First-principles data

Hg (space group Im-3m), r2SCAN structure
functional: HSE06 + Boltzmann transport with a constant mean free path
remark: not checked against measurements; the lattice has imaginary phonons at 295 K in one or more functionals
transverse orbital magnetoresistance Δρ/ρ (averaged over three axes, with field times mean free path at 100 T nm): 0.87 %
transverse orbital magnetoresistance Δρ/ρ (averaged over three axes, with field times mean free path at 1000 T nm): 37 %
longitudinal orbital magnetoresistance Δρ/ρ (averaged over three axes, with field times mean free path at 100 T nm): 0.38 %
longitudinal orbital magnetoresistance Δρ/ρ (averaged over three axes, with field times mean free path at 1000 T nm): 14 %

SrNiIn$_{4}$ (space group Cmcm, orthorhombic), r2SCAN structure, axes a < c < b
functional: HSE06 + Boltzmann transport with a constant mean free path
remark: not checked against measurements
transverse orbital magnetoresistance Δρ/ρ (averaged over three axes, with field times mean free path at 100 T nm): 3.7 %
transverse orbital magnetoresistance Δρ/ρ (averaged over three axes, with field times mean free path at 1000 T nm): 72 %
longitudinal orbital magnetoresistance Δρ/ρ (averaged over three axes, with field times mean free path at 100 T nm): 1.5 %
longitudinal orbital magnetoresistance Δρ/ρ (averaged over three axes, with field times mean free path at 1000 T nm): 21 %